- O_i near the a-SiO2/a-InGaZnO4 interface, 1.6 Å into the amorphous SiO2 from interface 2, bonded to 2 O at charge +2, bonded to 2 Si at charge -2: HISS (remark: one site in one model; a metastable level in HSE06; the defect moves or rebonds away from this site; not converged with the cell's size; the same calculation in HSE06 missed its lab check) defect level (0/-1) above EV of a-InGaZnO4 3.19 eV, defect level (-1/-2) above EV of a-InGaZnO4 2.35 eV
- O-deficient site (V_O) with 2 H added, close to the a-Al2O3/a-InGaZnO4 interface, 2.4 Å into the amorphous InGaZnO4 from interface 1: TASK (remark: one site in one model; the passivant doesn't stay bonded at the defect; a nearby site is lower; a lower state of another sort isn't counted; includes a wider rearrangement of the stack; the same calculation in HSE06 missed its lab check) defect level (+4/+2) above EV of a-InGaZnO4 1.02 eV